Calculated properties

Formula & Space group & Method & Formation energy [eV/atom] & observed \\
\hline
Be$_{6}$ZnC$_{2}$N$_{2}$ & R$\bar{3}$m & r2SCAN & -0.48 & - \\
Co3Se4 & C2/m & PBEsol & -0.33 & Co0.75Se (alloy): formation enthalpy -54.5 kJ/mol (298.15 K, recalculated from high-temperature measurements) \\
SrLaCrTcO6 & P21 & HSE06 & -2.65 & - \\
YCoB2O6 & P212121 & r²SCAN+U & -2.68 & - \\